1. MnMoO4 (P2/c): r²SCAN+rVV10 (remark: not the ground state; doubtful: the moment doesn't fit the electron count, so bands are partly filled on this k-mesh) largest atomic spin magnetic moment 2.528 μ_B
2. TiTaNbN3 (Pmm2), Ta_{Ti}^{×} center, 24-atom host supercell, chemical potentials taken from the elemental phases: revPBE (remark: doubtful: it includes the strain energy of another functional's geometry) E_f 0.6 eV
3. AuAgAl (R3m): DFT (PBEsol) calculated VBM–CBM gap 0.0 eV
4. Pt2NiTe3(100) surface (C2/m), film 8.3 angstroms in thickness: PW91 calculated VBM–CBM gap 0.0 eV